{"compound": "orthorhombic Ca₂GeP₂", "space_group": "Cmc2₁", "system": "neutral interstitial lithium, 30 atoms/cell", "method": "N12", "calculated widest gap in the density of states around E_F [eV]": 0.233, "calculated gap between the highest occupied and lowest unoccupied levels [eV]": 0.000}
{"compound": "monoclinic Li₄SeO₅", "space_group": "C2/c", "system": "selenium-site vanadium, 1 in every 4 substituted", "method": "GW (G₀W₀@r2SCAN)", "calculated widest gap in the density of states around E_F [eV]": 3.184, "calculated gap between the highest occupied and lowest unoccupied levels [eV]": 2.183}